{"compound": "hexagonal In2GaTlTe6", "space_group": "P-6m2", "method": "MACE-MPA-0 (machine-learned potential)", "volume [Å³ per atom]": 35.5}
{"compound": "monoclinic In2GaAlSe6", "space_group": "Cm", "method": "PBEsol", "density [g/cm³]": 4.804, "mean distance to the nearest neighbour [Å]": 2.486, "lattice constant a [Å]": 14.35, "lattice constant b [Å]": 3.810, "lattice constant c [Å]": 11.79, "β of the conventional cell [°]": 120.9}
{"compound": "tetragonal Pt8Ga2Te", "space_group": "P4/mmm", "method": "PBEsol", "density of states within about 0.4 eV of the Fermi level [states/eV per atom]": 0.441}
{"compound": "orthorhombic HfTaTi2Si4", "space_group": "Pmmm", "method": "optB88-vdW", "remark": "doubtful: it includes the strain energy of another functional's geometry", "formation energy [eV per atom]": -0.34}
{"compound": "trigonal Mo2S3Se", "space_group": "P3m1", "system": "uniaxial strain ε = -0.5% along [1-100]", "method": "GFN1-xTB (tight binding)", "remark": "doubtful: it relaxed to a cell whose proportions differ from the given one's by over 8%", "volume [Å³ per atom]": 18.4}
{"compound": "orthorhombic Ge2SiC", "space_group": "Pmm2", "system": "+2% [010] uniaxial strain, lateral dimensions fixed", "method": "PBE", "calculated band gap [eV]": 0.00}
{"compound": "tetragonal TaS4", "space_group": "P4/mcc", "method": "PBE", "remark": "without LO-TO splitting", "highest zone-center phonon [cm⁻¹]": 360}
{"compound": "monoclinic YSc2InN4", "space_group": "P2/m", "system": "ε_biax = +1.2% in the (001) plane", "method": "r2SCAN", "volume [Å³ per atom]": 12.8}
{"compound": "tetragonal TiSi5N8", "space_group": "I-4", "system": "under 6 GPa", "method": "GFN1-xTB (tight binding)", "calculated band gap [eV]": 1.32}
{"compound": "orthorhombic CoNiCu", "space_group": "Imm2", "system": "+1.2% shear deformation between [010] and [100]", "method": "PBEsol", "calculated band gap [eV]": 0.00}
{"compound": "trigonal V2SSe2", "space_group": "P-3m1", "method": "RPBE", "density of states within about 0.2 eV of the Fermi level [states/eV per atom]": 0.658, "spin polarisation near the Fermi level [%]": 99.83, "largest spin moment on one atom [μB]": 1.843}
{"compound": "monoclinic TiMo2SnSe8", "space_group": "C2/m", "method": "SevenNet-0 (machine-learned potential)", "formation energy [eV per atom]": -0.66}
{"compound": "monoclinic Na4Tl2Fe3O6", "space_group": "C2/c", "method": "PBE+U", "magnetic moment [μB per atom]": 0.00}
{"compound": "orthorhombic MgHf2Zr", "space_group": "Pmm2", "method": "PBEsol", "formation energy [eV per atom]": 0.08}
{"compound": "moissanite-6H (carborundum)", "system": "uniaxial strain ε = -0.5% along [11-20]", "method": "WC", "remark": "doubtful: the k-points may have missed a band edge, or a crossing of bands", "electron effective mass [electron masses]": 0.50, "experiment": "unstrained SiC (6H, P63mc): electron mass = 0.61 m_e"}
{"compound": "orthorhombic PtNiSi2", "space_group": "Pmc21", "method": "PBEsol", "volume [Å³ per atom]": 13.3}
{"compound": "Ta5VC6", "space_group": "C2/m", "method": "PBEsol", "volume [Å³ per atom]": 10.7}
{"compound": "rhombohedral Ge3SiO8", "space_group": "R-3", "method": "PBEsol", "lattice constant a [Å]": 6.538, "lattice constant c [Å]": 8.172, "density [g/cm³]": 6.159, "mean distance to the nearest neighbour [Å]": 1.853, "shortest distance from O to its first shell of neighbours [Å]": 1.825, "longest distance from O to its first shell of neighbours [Å]": 1.955}
{"compound": "orthorhombic ZnGeO2", "space_group": "Cmc21", "method": "rev-vdW-DF2", "density [g/cm³]": 5.927, "mean distance to the nearest neighbour [Å]": 1.910, "lattice constant a [Å]": 4.299, "lattice constant b [Å]": 4.757, "lattice constant c [Å]": 9.316, "mean distance from the Zn site to its 4 nearest neighbours [Å]": 2.143}
{"compound": "tetragonal Cd4SeTe3", "space_group": "P-4m2", "method": "PET-OMAD-S (machine-learned potential)", "volume [Å³ per atom]": 32.6}
{"compound": "CoPd2Si6", "space_group": "Immm", "method": "PET-OMat-S (machine-learned potential)", "bulk modulus [GPa]": 135}
{"compound": "hexagonal Sc2CoSiAs4", "space_group": "P-6m2", "method": "PET-OMat-S (machine-learned potential)", "volume [Å³ per atom]": 23.8}
{"compound": "rhombohedral Ga5N4As", "space_group": "R3m", "method": "LDA", "density [g/cm³]": 6.208, "mean distance to the nearest neighbour [Å]": 1.981, "lattice constant a [Å]": 3.251, "lattice constant c [Å]": 42.06, "mean distance from the N site to its 4 nearest neighbours [Å]": 1.962}
{"compound": "hexagonal Pd2CoNiGe2", "space_group": "P-6m2", "method": "LDA", "calculated band gap [eV]": 0.00}